Calculated properties

With harmonic transition-state theory on optB88-vdW//rev-vdW-DF2, we obtain for the reaction Ru(cymene)(tmm)* → Ru(cyclo[C(C(CH3)2)CHCHC(CH3)CHCH])(tmm)* + H* on Ru(0001) precovered with 10.1 H per nm² (1.59 nm² cell, cymene: p-cymene, tmm: trimethylenemethane) (remark: the same calculation in rev-vdW-DF2 missed its lab check on clean surfaces' barriers; the search may have missed a lower arrangement of the layer; may be too fast, as any rise to the separated fragments isn't counted) a lg(k_fwd/s⁻¹) at 200 °C of 10.7, a lg(k_fwd/s⁻¹) at 300 °C of 11.1 and a lg(k_fwd/s⁻¹) at 400 °C of 11.4.
With r2SCAN on r2SCAN+rVV10 geometries, we obtain for a C atom (in a molecule with no bond to the surface; bonded to H and 2 N; C-N 1.32 to 1.35 Å) of intact adsorbed 1,2,4-triazole on trimethylsilylated α-cristobalite SiO2(101) (2.4 OSiMe3/nm², 2.4 OH/nm²) (coverage 0.61 per nm²) (remark: one of several forms of this termination) a Q_Bader of C (ground state) of 1.07 e, a Q_Bader of C (final state, incl. core-hole charge) of -0.19 e and a change in adsorbate Bader electron population from the ground state to the core-hole state (overestimates electron transfer) of 0.10.
Calculations on B migration by the interstitial mechanism in MoN [Pnma] (at rest B takes a site of N and pushes that atom out, at the highest saddle for diffusion within the (100) plane, B next to 1 N, host N displaced off the lattice sites) with r²SCAN yield a minimum B-N distance of 1.35 angstrom, a B–vacancy distance (vacancy on the nearest ideal N site) of 0.87 angstrom and a jump length of B of 1.67 angstrom.
With HSE, we obtain for Ca on Zr's site in HfZrO4 [Cmmm] (remark: the host's gap may be too narrow) a transition level (2-/+) above Ev of 0.67 eV and a transition level (2-/+) below Ec of 4.69 eV.
With HSE, we obtain for the lithium-barium pair (Li_{i}–Ba_{Hf}) in baddeleyite-type HfO2 (charge 0, spin 1/2, about C1 symmetry, nucleus: Hf with 7 O at 1.96 to 2.30 Å, 2.3 Å from the atom with the most spin) (remark: this charge is never the stable one; the isotropic part lacks core polarization) a ¹⁷⁷Hf Fermi contact hyperfine interaction of -16.7 MHz and an axial part (A∥ − A_iso)/2 of the ¹⁷⁷Hf hyperfine tensor of -0.68 MHz.
With a mean-field microkinetic model on r2SCAN+rVV10//rev-vdW-DF2 (worse than guessing on published processes), we obtain for thermal ALD of CuAl2 on Al/Cu-terminated θ-CuAl2(101) from Cu(hfac)(vtms), then Al(CH3CH(CH2)CH3)3 (doses: 10 Pa for 2 s then 100 Pa for 10 s, with 5 s purges, hfac: hexafluoroacetylacetonate, vtms: vinyltrimethylsilane, SiC5H12) (remark: this model missed its lab check; the precursor already loosens a ligand as it lands; the model has no sink for the precursor's carbon, so any that stays limits growth; saturation is unsure, as dense layers rebuild the surface; no growth of CuAl2, with solid C favoured; that may be false, as this functional puts deposition too far uphill; the co-reactant alone keeps depositing its own metal) a net Al atom uptake per ALD cycle at 200 °C of 0.00 atoms/nm², a net Cu atom uptake per ALD cycle at 200 °C of 0.00 atoms/nm², a net Al atom uptake per ALD cycle at 300 °C of 0.00 atoms/nm², a net Cu atom uptake per ALD cycle at 300 °C of 0.00 atoms/nm², a net Al atom uptake per ALD cycle at 400 °C of 0.00 atoms/nm² and a net Cu atom uptake per ALD cycle at 400 °C of 0.00 atoms/nm².
Calculations on the ligand transfer F* + TiCl4 → Cl* + TiFCl3, which hands Cl to a top Zr atom (originally bonded to 5 F and 3 O; already with 2 Cl in place of as many F) on m-ZrO2(-111) fluorinated to 18.0 F per nm² (1.33 nm² cell) with rev-vdW-DF2//r2SCAN+rVV10 (remark: not checked against measurements; other bonds change too; the ligand ends on another atom; the starting surface has a lower form; the surface is metastable, as it has a lower form) yield a ΔE_rxn (separated reactants → separated products) of 0.25 eV.
Calculations on the reaction Si-O + HBr → Si-Br + H-O of one molecule with one Si-O bond in amorphous SiOC (9 at.% C, no H, modeled as Si42C10O64) (at one 1.68 Å bond picked for a low transition state, with the attacked Si bonded to 3 O and 1 C, and the leaving O to 2 Si at an angle of 125° to the bond) with r2SCAN+rVV10 (remark: not checked against measurements; the glass is a bond-switching model) yield an energy of the unreacted molecule adjacent to the bond vs. the isolated molecule and guest-free glass of -0.51 eV.
Calculations on the silicon-calcium pair (Si_{Y}–Ca_{Y}) in cubic Y2O3 (charge -1, spin 1/2, on the Y site with 6 O at a mean 2.28 Å and the Y site with 6 O at a mean 2.28 Å, about C1 symmetry, nucleus: Ca with 6 O at 2.27 to 2.71 Å, part of the defect, 6.62 Å from the atom with the most spin) with DD-PBE0 on HSE06 geometries (remark: this charge is never the stable one; the isotropic part lacks core polarization) yield an isotropic hyperfine coupling constant a_iso of ⁴³Ca of -0.34 MHz and an anisotropic ⁴³Ca hyperfine constant b (A∥ = a + 2b) of -0.02 MHz.
With HSE, we obtain for tantalum incorporated on the aluminum sublattice (Ta_{Al}) in GaAl3P4 [#215] (an ordered alloy) an E_ZPL (hole capture, initial charge 0) of 1.26 eV, a lattice reorganization energy λ (h⁺ capture, initial q = 0) of 0.14 eV, an average phonon energy for hole capture in charge state 0 of 44 meV, a lower-bound estimate of the Huang–Rhys parameter S for hole trapping in charge state 0 of 3.2, a classical energy barrier for hole capture by multiphonon emission at charge 0 of 2.21 eV and a photoluminescence peak energy for radiative recombination of a valence-band hole with the defect in charge state 0 of 1.12 eV.
Calculations on an N atom (bonded to 3 Si at 1.75 to 1.77 Å; 3.6 Å from the defect's centre; 0.9 Å into the 4H-SiC from the interface) at interstitial H (charge -1; 3.8 Å into the 4H-SiC from the interface) in a stack of nitrided SiO2 on 4H-SiC(11-20) with HSE (remark: one small model of the interface) yield a q_IAO(N) in the ground state of -1.09 e.
With r2SCAN+rVV10, we obtain for the reaction Si-O + H2S → Si-SH + H-O of one molecule with one Si-O bond in amorphous SiO2 with one OH group to six Si (modelled as Si36O75H6) (at one 1.59 Å bond picked as typical, with the attacked Si bonded to 4 O, and the leaving O to 2 Si at an angle of 172° to the bond, with the molecule beside it, before it reacts) (remark: the glass is a bond-switching model) a separation between the Si under attack and the departing O of 1.60 angstrom, a distance from the molecule-derived S to the attacked Si site of 3.25 angstrom, an internuclear distance r from the transferred H to the S of the attacking molecule of 1.34 angstrom and a distance d(O–H) between the leaving and transferred atoms of 3.20 angstrom.
With LAK on r2SCAN+rVV10 geometries, we obtain for γ-InSe (R3m) with P on 6.25% of the Se sites (1.1×10²¹ cm⁻³) (bulk layered crystal, periodic array of neutral dopants, site beside 3 In (in its layer's lower half, along z), at the undoped r2SCAN+rVV10 lattice, site symmetry 3m, no spin-orbit coupling) (remark: the same calculation in HSE06 missed its lab check; another form is close in energy, and other methods may prefer it) an increase in the optical gap ΔEg,opt of 0.615 eV.
Calculations on the reaction SiH3CH3(g) → SiH2CH3* + H* (dissociative adsorption; SiH2CH3 goes to the P atom and H to the Ge atom) at the two atoms of one dimer (bare Ge and bare P) on unpassivated, adsorbate-free Ge(001) surface, 2×1 (2.56 nm² cell) with r2SCAN+rVV10 (remark: this method missed its lab check on barriers) yield an Ea from the adsorbed state of 0.42 eV, a saddle-point energy relative to the separated reactants of -0.02 eV and a reverse barrier of 1.44 eV.
With GGA-PBEsol, we obtain for Fe migration by the interstitial mechanism in BN [F-43m] (path: the lowest for long-range travel, charge 0) (remark: a rival form or path lies close; not checked against measurements) a volume of migration, defined as +∂Em/∂p of 1.1 Å^3, a lowest slope of migration energy vs. tensile biaxial strain in the (001) plane among hop orientations of -102 meV/%, a strain derivative of the migration barrier for biaxial strain in the (001) plane (tensile positive), maximum over orientations of 28 meV/%, a minimum strain derivative of the migration barrier over orientations, uniaxial stress along [110] (tensile strain positive) of -212 meV/% and a largest (most positive) strain coefficient of the migration energy among orientations, under uniaxial tension along [110] of 118 meV/%.
With DD-RSH-CAM, we obtain for Rh on C's site in Si2CN4 [Aea2] (remark: this charge state isn't settled) a Rh–N nearest-neighbour bond length for charge +2 of 1.84 angstrom and a rhodium displacement from the lattice site in the +2 charge state of 1.49 angstrom.